With MACE-MPA-0 (machine-learned potential), we obtain for Cd7S5Se2 (R3m) ((0001) plane strained biaxially by -3%) a cell volume per atom of 26.4 Å3/atom.